DFT results

| crystal | space group | case | theory | remark | specific surface energy [J m-2] |
|---|---|---|---|---|---|
| Sn4Ni3Pt2 (11-20) surface | P3m1 | film thickness 4.2 Å | GGA-PBEsol | - | 1.21 |
| Al2AsBi | I-42d | (110) surface, 4.3 Å film | DFT-LDA | - | 0.59 |
| GaZn2PN4 (100) surface | I-4 | film thickness 8.9 Å | PET-MAD-S 1.6 (machine-learned potential) | - | 2.89 |
| Al4Ru5Cr (101) surface | P4/mmm | film thickness 11.6 Å | AM05 | doubtful: it includes the strain energy of another functional's geometry | 3.16 |
| In4SbSe3 (100) surface | I4/mmm | film thickness 11.8 Å | r2SCAN+D3(BJ) | - | 0.44 |
| NiPdPtMo (110) surface | P4mm | film thickness 7.7 Å | GGA-PBEsol | - | 2.54 |
| Ru2YGe2 (100) surface | I4/mmm | film thickness 8.4 Å | HSE | doubtful: it includes the strain energy of another functional's geometry | 2.17 |
| AlCo2Si (110) surface | Fm-3m | film thickness 3.9 Å | PET-OMat-S (machine-learned potential) | - | 1.60 |
| CuAl2-type FeGe2 (100) surface | - | film thickness 11.6 Å | r²SCAN | - | 1.30 |
| Zn2Fe (001) surface | Cmcm | film thickness 10.5 Å | r²SCAN | - | 1.37 |
| AlCu3Ag2 (001) surface | P2/m | film thickness 13.1 Å | MACE-MPA-0 (machine-learned potential) | - | 0.88 |
| VNb2HfN4 (11-20) surface | P3m1 | film thickness 4.4 Å | vdW-DF3-opt1 | doubtful: it includes the strain energy of another functional's geometry | 2.69 |
| Ag4Mg2Sr (100) surface | I4/mmm | film thickness 3.6 Å | BLYP | doubtful: it includes the strain energy of another functional's geometry | 0.55 |
| Mo3Ti2 (11-20) surface | R-3m | film thickness 11.0 Å | EAM (force field) | - | 1.81 |
| Cs2GeCl5Br | I4mm | (100) surface, 7.3 Å film | HSE | - | 0.09 |
| La3NPBi (110) surface | P21/m | film thickness 7.7 Å | HSE | doubtful: it includes the strain energy of another functional's geometry | 0.73 |
| Ta4CS5 (100) surface | C2/m | film thickness 14.6 Å | r²SCAN | - | 0.29 |
| GaZnCuIr (100) surface | I-4m2 | film thickness 9.5 Å | TM | doubtful: it includes the strain energy of another functional's geometry | 2.02 |
| FrHPo | Amm2 | (010) surface, 9.4 Å film | HISS | - | 0.19 |
| V2Se3 (010) surface | P21/m | film thickness 8.2 Å | HSE | doubtful: it includes the strain energy of another functional's geometry | 0.70 |
| ordered Rb0.5Li0.5Cl (100) surface | Cmcm | film thickness 10.2 Å | PET-OMat-S+D3(BJ) (machine-learned potential) | - | 0.36 |
| ScTi3 | Pmmn | (001) surface, 10.4 Å film | r²SCAN | - | 1.72 |
| LuPb2 | I4/mmm | (100) surface, 7.7 Å film | r2SCAN+SOC | - | 0.76 |
| Ga2Rh3V (110) surface | P4/mmm | film thickness 4.0 Å | SevenNet-l3i5 (machine-learned potential) | - | 1.51 |